Crystal & Case & Method & Remark & Mean ΔE$_{rxn}$ from zero up to this coverage [eV] \\
\hline
GaN(10$\bar{1}$0):F,H (one F per top Ga, one H per top N) with 2.0 N nm⁻² each swapped for 3 F & reaction N(surface) + 3/2 F2(g) → 3 F(surface) + 1/2 N2(g), periodic surface cell, 0.99 nm² in area & r²SCAN+rVV10 & not checked against measurements; a rebuilt layer, which a real surface needn't reach & -9.03 \\